bare GaN (10$\bar{1}$0) substrate, surface Ga atom (bonded to 3 N, and to N of the adsorbate; level with the adsorbate-free surface's top heavy atom) beside intact adsorbed NH3, coverage 1.01 per nm²
functional: PBEsol ΔSCF on r2SCAN+rVV10 geometries
remark: its lab check passed, but had no case like this; its calibration, in a metal, may not carry over
core-level Ga 2p3/2 binding energy (from the vacuum level of the adsorbate-free surface, calibrated to one measured line): 1121.84 eV

clean β-Ga$_2$O$_3$(010) surface, surface Ga atom (bonded to 3 O, and to Cl of the adsorbate; 0.1 Å below the adsorbate-free surface's top heavy atom; one of 4 alike) beside reacted Si2Cl6 (split into Cl4Si2 (on O) and 2 × Cl (on Ga)), coverage 0.73 per nm²
functional: HSE06 ΔSCF on r2SCAN+rVV10 geometries
remark: its lab check passed, but had no case like this; the surface is metastable, as it has a lower form; its calibration, in a metal, may not carry over; other products may be lower
core-level Ga 2p3/2 binding energy (from the vacuum level of the adsorbate-free surface, calibrated to one measured line): 1123.53 eV